Simulation summary

SiCl4* on Co(0001) was studied in rev-vdW-DF2 (remark: this method missed its lab check), where its E_ads (negative if bound) equals -0.43 eV and its energy of formation from HCl(g), SiH4(g) and H2(g) equals -3.58 eV.

Within vdW-DF2, Ir(111) with adsorbed HBr and no other surface species or termination layer (coverage 0.98 per nm², intact) (remark: the same calculation in r2SCAN+rVV10 missed its lab check; at best metastable, as a reacted form is lower in r2SCAN+rVV10) is found to have an adsorption energy E_ads (negative = exothermic) of -0.21 eV.

HfCl4 on clean α-MoO3(010) (coverage 0.77 per nm², intact) was studied in HSE06-D3//r2SCAN+rVV10 (remark: not checked against measurements), where its adsorption energy E_ads (negative = exothermic) equals -0.68 eV.

MoOCl4 on O-precovered Mo(321) (10.8 O/nm²) (1.11 nm² cell) was studied in r2SCAN+rVV10//rev-vdW-DF2 (remark: the same calculation in rev-vdW-DF2 missed its lab check on clean surfaces; the layer rearranges into a higher form than its reference, and a lower one may exist; it may split as it lands), where its E_ads (negative if bound) equals -3.86 eV and its shift in adsorption energy vs. the clean surface (positive if weaker) equals 3.73 eV.

Within rev-vdW-DF2//r2SCAN+rVV10, SiMe3Cl adsorbed on hydroxylated bixbyite In2O3(111), with 3.4 bridging OH per nm² (coverage 0.56 per nm², intact) (remark: not checked against measurements; at best metastable, as a reacted form is lower in r2SCAN+rVV10) is found to have an adsorption energy E_ads (negative = exothermic) of -0.53 eV.

SiMe3Cl adsorbed on dried amorphous SiO2, with strained, exposed Si and 1.4 free OH per nm² (coverage 0.69 per nm², intact) was studied in CCSD(T)-corrected RPA+rSE//r2SCAN+rVV10 (remark: not checked against measurements; one small patch, and a learned potential made the glass; the surface is metastable, as it has a lower form), where its adsorption energy E_ads (negative = exothermic) equals -0.60 eV.

MeCHO adsorbed on bare θ-TaN(0001), ending in Ta (coverage 1.12 per nm², intact) was studied in rev-vdW-DF2 (remark: the same calculation in r2SCAN+rVV10 missed its lab check; the surface is metastable, as it has a lower form), where its adsorption energy E_ads (negative = exothermic) equals -2.97 eV.

EtSH adsorbed on Si(111), with one H on each top Si atom (coverage 0.87 per nm², intact) was studied in ωB97M-V//r2SCAN+rVV10 (remark: not checked against measurements), where its adsorption energy E_ads (negative = exothermic) equals -0.31 eV.

octafluorocyclobutane adsorbed on fluorinated monoclinic HfO2(001), with 7.6 bridging F per nm² (coverage 0.95 per nm², intact) was studied in RPBE-D3//r2SCAN+rVV10 (remark: not checked against measurements; one of several forms of this termination; the surface is metastable, as it has a lower form), where its adsorption energy E_ads (negative = exothermic) equals -0.23 eV.

SF6 on a-Al2O3 with 7.2 F per nm² (coverage 0.90 per nm², intact) was studied in r2SCAN+rVV10 (remark: not checked against measurements; one small patch, and a learned potential made the glass; the surface is metastable, as it has a lower form), where its adsorption energy E_ads (negative = exothermic) equals -0.46 eV.

Within r2SCAN+rVV10//rev-vdW-DF2, CpH adsorbed on Si-terminated tetragonal MoSi2(112) (remark: the same calculation in rev-vdW-DF2 missed its lab check) is found to have an E_ads (negative if bound) of -1.97 eV and a formation energy with CH4(g) and H2(g) as reference states of 4.79 eV.

Within HSE06-D3//r2SCAN+rVV10, SiH2Cl2 on 4H-SiC(0001) terminated by one H atom per surface Si atom (coverage 1.02 per nm², intact) (remark: not checked against measurements) is found to have an adsorption energy E_ads (negative = exothermic) of -0.37 eV.

Within r2SCAN+rVV10//rev-vdW-DF2, Si2H6 adsorbed on Si-terminated ZrSi2(021) (axes c < a < b) (remark: the same calculation in rev-vdW-DF2 missed its lab check; a pose with a barely broken bond is lower; some starts fell apart, so it may be short-lived) is found to have an E_ads (negative if bound) of -0.53 eV and a formation energy with SiH4(g) and H2(g) as reference states of -0.41 eV.

SiH2Cl2 adsorbed on Si-terminated tetragonal WSi2(112) was studied in optB88-vdW//rev-vdW-DF2 (remark: the same calculation in rev-vdW-DF2 missed its lab check), where its E_ads (negative if bound) equals -0.46 eV and its energy of formation from HCl(g), SiH4(g) and H2(g) equals -2.10 eV.

EtSH adsorbed on hydroxylated anatase TiO2(001), with 4.7 terminal OH per nm² (coverage 0.78 per nm², intact) was studied in RPA+rSE@PBEsol//r2SCAN+rVV10 (remark: not checked against measurements; the real surface's reconstruction is left out), where its adsorption energy E_ads (negative = exothermic) equals -0.76 eV.

CH2NH adsorbed on Si-terminated MnP-type RhSi(011) (axes b < a < c) was studied in rev-vdW-DF2 (remark: this method missed its lab check), where its E_ads (negative if bound) equals -1.50 eV and its energy of formation from CH4(g), NH3(g) and H2(g) equals 0.91 eV.

Within r2SCAN+rVV10, SOCl2 bound to hydroxylated monoclinic ZrO2(-111), areal density of bridging OH 4.5/nm² (coverage 0.75 per nm², intact) (remark: not checked against measurements; at best metastable, as a reacted form is lower in r2SCAN+rVV10) is found to have an adsorption energy E_ads (negative = exothermic) of -0.97 eV.

NO adsorbed on Al/Sc-terminated Al3Sc(111) was studied in rev-vdW-DF2 (remark: this method missed its lab check), where its E_ads (negative if bound) equals -3.22 eV and its energy of formation from NH3(g), H2O(g) and H2(g) equals 0.99 eV.

Within r2SCAN+rVV10, HF on fluorinated rutile SnO2(110) (4.7 terminal F and 4.7 bridging F per nm²) (coverage 0.78 per nm², intact) (remark: not checked against measurements; depends on the slab's thickness) is found to have an adsorption energy E_ads (negative = exothermic) of -0.48 eV.

Within ωB97M-V//r2SCAN+rVV10, AlMe2(OiPr) adsorbed on Si0.5Ge0.5(100)-(2×1), with one H on each dimer atom (coverage 0.82 per nm², intact) (remark: not checked against measurements; one random arrangement of the alloy; counts from the monomer, though the vapour can be largely dimers; at best metastable, as a reacted form is lower in r2SCAN+rVV10) is found to have an adsorption energy E_ads (negative = exothermic) of -0.67 eV.

SiMe3(NMe2) adsorbed on bare NiSi(010), in the setting Pnma, whose b is the shortest axis (coverage 0.89 per nm², intact) was studied in vdW-DF2 (remark: not checked against measurements; the thin slab distorts; the surface is metastable, as it has a lower form), where its adsorption energy E_ads (negative = exothermic) equals -0.68 eV.

HCl adsorbed on GaN(0001), with H on three in four of the top Ga atoms (coverage 0.95 per nm², intact) was studied in HSE06-D3//r2SCAN+rVV10 (remark: not checked against measurements; the slab has an unscreened polarization field; at best metastable, as a reacted form is lower in r2SCAN+rVV10), where its adsorption energy E_ads (negative = exothermic) equals -0.18 eV.

hexafluoroacetylacetone (enol) adsorbed on bare monoclinic WO3(001) (coverage 0.92 per nm², intact) was studied in RPBE-D3//r2SCAN+rVV10 (remark: not checked against measurements), where its adsorption energy E_ads (negative = exothermic) equals -0.55 eV.

Within optB88-vdW//rev-vdW-DF2, CH2C(OH)CHCO* on Pt(111) (remark: the same calculation in rev-vdW-DF2 missed its lab check) is found to have an E_ads (negative if bound) of -2.82 eV and an energy of formation from CH4(g), H2O(g) and H2(g) of 4.09 eV.